Computed values

Mg4 S4 Se1 Te1 Zn2 [Cm]; DFT-HSE06; volume 23.8 Å³/atom
SrCaNI [R3m]; DFT-r2SCAN; volume 24.9 Å³/atom
In1 La1 Se2 [Pmn2$_1$]; HISS; volume 26.8 Å³/atom
SnSiGe2 [P-4m2], at 0.5 GPa; GFN1-xTB (tight binding); volume 25.1 Å³/atom
In1 La2 Mg1 N1 [P4/mmm]; SevenNet-l3i5 (machine-learned potential); volume 24.1 Å³/atom
ordered Ag$_2$Te$_{0.25}$Se$_{0.75}$ [P1]; PET-OMAD-S+D3(BJ) (machine-learned potential) (remark: doubtful: it relaxed to a cell whose proportions differ from the given one's by over 8%); volume 18.6 Å³/atom
Ag1 Cd1 In1 S3 [Cm]; HISS+SOC; volume 24.7 Å³/atom
Ag1 Au1 Cu1 Te4 V1 [P222]; DFT (LDA); volume 26.6 Å³/atom